| Compound | Space group | System | Theory | Remark | Result |
|---|---|---|---|---|---|
| Cl2 Hf1 I4 K2 | No. 12 | uniaxially strained by -1.2% along [001] | evGW@r2SCAN | - | computed smallest direct gap 4.989 eV |
| Al3 Pt1 Ru2 | No. 10 | - | HSE | - | density of states within about 0.4 eV of the Fermi level 0.187 states/eV per atom |
| As3 Ga2 In2 P1 | No. 160 | - | GGA-PBEsol | without LO-TO splitting | highest zone-center phonon 319 cm⁻¹ |
| B2 Fe1 Mn1 | No. 44 | - | MACE-MPA-0 (machine-learned potential) | - | volume 9 Å³ per atom |